{"compound": "stannic oxide (0001) surface", "space_group": "P3₂21, #154", "system": "6.3 Å thick", "method": "SevenNet-0 (machine-learned potential)", "surface energy γ [J m-2]": 0.7}
{"compound": "VTaN₂", "space_group": "P6̄m2, #187", "method": "MACE-MPA-0 (machine-learned potential)", "average volume per atom [Å^3/atom]": 10}
{"compound": "ordered WGe₀.₅Si₁.₅", "space_group": "Cmmm, #65", "system": "neutral W monovacancy (next to 10 Si), 24-site supercell, all Δμ = 0 relative to the elemental phases", "method": "DFT-r2SCAN", "remark": "doubtful: it includes the strain energy of another functional's geometry", "ΔEf [eV]": 3.7}
{"compound": "rock-salt lead(II) telluride (001) surface", "system": "9.6 Å thick", "method": "DFT-PBEsol", "E_vac − E_VBM [eV]": 4.6, "expt.": "PbTe (Fm-3m): ionisation energy = 5 eV (photoemission threshold)"}
{"compound": "Y₂BNBr₂", "space_group": "Cm, #8", "method": "PBE+D3(BJ)", "mean layer spacing [Å]": 9.885}
{"compound": "ordered Sr₀.₅Ca₀.₅ZrO₃", "space_group": "I4̄2m, #121", "method": "DFT-PBE", "crystallographic density Dx [g/cm³]": 4.887, "average distance from each atom to its closest neighbor [Å]": 2.191, "length of lattice vector a [Å]": 5.748, "lattice parameter c [Å]": 8.354, "average nearest-neighbor distance around Zr (CN = 6) [Å]": 2.101}
{"compound": "NiTiSi₄", "space_group": "P4/mmm, #123", "method": "DFT-r2SCAN", "electronic DOS in a window of about ±0.2 eV centered on the Fermi energy [states/eV per atom]": 0.350}
{"compound": "PtTiSTe₃", "space_group": "Pm, #6", "system": "Sb-on-Te substitution (site 2 of 3), 1/12 substitution", "method": "PBE+D3(BJ)", "electronic DOS in a window of about ±0.4 eV centered on the Fermi energy [states/eV per atom]": 0.287}